orthorhombic VOCl (No. 59) by LDA => average DOS within approximately ±0.2 eV of the Fermi level 0.863 states/eV per atom, spin polarization P close to the Fermi level 98.69 %, largest single-site spin moment (m_max) 1.855 Bohr magnetons; vs lab value: ordered moment = 1.48 μB (orthorhombic, for V, 4 K)
orthorhombic BiSbTe3 (No. 71), (100) surface plane, thickness t = 9.1 Å by PBE (remark: doubtful) => average DOS within approximately ±0.2 eV of the Fermi level 0.397 states/eV per atom